Formula; Space group; System; Theory; Remark; Result; measured
CoVSe₄; Cmmm; -; PBE; doubtful: it includes the strain energy of another functional's geometry; formation energy from the elements -0.3 eV atom⁻¹; -
Li₂FeO₃; C2/m; +2% (001) biaxial strain, out-of-plane dimension fixed; PBEsol; -; "average DOS within approximately ±0.4 eV of the Fermi level 0.416 states/eV per atom; maximum site-projected spin moment 1.688 μB; ΔE vs. the undeformed cell 5.859 meV/atom; mean biaxial stress (tension positive) 6.231 GPa"; -
TiIrBr6; C2; -; PBEsol; -; maximum site-projected spin moment 1.041 μB; -
Ga₂Al₂SbPAs₂; Aem2; -; r2SCAN; -; "lattice parameter along the a axis 8.121 angstrom; b lattice parameter 8.124 angstrom; unit-cell edge length c 11.46 angstrom; crystallographic density D_x 4.357 g/cm³; mean distance to the closest neighbouring atom 2.447 angstrom; shortest Ga nearest-neighbour distance 2.425 angstrom"; -
In₃GaSe₃S; P3m1; biaxial ε_∥ = +2.25%, (0001) plane; r²SCAN+D4; -; calculated lowest direct bandgap 0.445 eV; -
gallium telluride (GaTe); -; free-standing 2D crystal, ε_biax = +1.2% in plane; PBE; -; calculated E_gap 1.3 eV; -
TaSn₃Se₈; P2/m; biaxial ε_∥ = +1%, (010) plane; r²SCAN+D3(BJ); -; "average DOS within approximately ±0.4 eV of the Fermi level 0.174 states/eV per atom; ΔE vs. the undeformed cell 1.161 meV/atom; mean biaxial stress (tension positive) 0.759 GPa"; -
lithium fluoride (LiF); F4̄3m; -; PBE; -; static dielectric constant ε_0 5; LiF (Fm-3m): static permittivity = 9.04 (at lowest measured infrared frequency, infrared optical spectra)
SnGeO4; Cmmm; -; PET-MAD-S 1.6 (machine-learned potential); -; wavenumber of the lowest-lying optical phonon at the Brillouin zone centre (negative if imaginary) 136.1 cm-1; -
Ge₅Si₃; P3m1; 6 GPa; PBEsol; -; wavenumber of the lowest-lying optical phonon at the Brillouin zone centre (negative if imaginary) 44.17 cm-1; -
InGa₂AlP₄; R3m; -; PBE; -; formation energy from the elements -0.4 eV atom⁻¹; -
SnMgO₂; -; free-standing 2D crystal, ε_biax = +2% in plane; PBE; doubtful; electron band mass 0.92 m0; -
In8Se7S; Pm; -; HSE06@PBE; -; calculated lowest direct bandgap 1.087 eV; -
K₂ZrWO₆; P4/mmm; -; PET-OMat-S (machine-learned potential); -; volume 14 Å³ per atom; -
Sr₂TiSnO₆; Fm3̄m; -; PET-MAD-S 1.6 (machine-learned potential); -; volume 13 Å³ per atom; -
Mn₆PtNi₅; P2/m; biaxial ε_∥ = -2.4%, (010) plane; PBE; -; "average DOS within approximately ±0.4 eV of the Fermi level 0.692 states/eV per atom; DOS spin polarization near E_F -36.32 %; maximum site-projected spin moment 3.613 μB; ΔE vs. the undeformed cell 3.713 meV/atom; mean biaxial stress (tension positive) -1.598 GPa"; -